Calculated properties

Formula & Space group & Functional & Surface energy σ [J m-2] \\
\hline
(11$\bar{2}$1) LiTa$_{2}$B$_{6}$ surface & P6/mmm, #191 & r²SCAN & 2.8 \\
(0001) Pt$_{2}$In$_{3}$ surface & P3m1, #156 & r²SCAN & 1.0 \\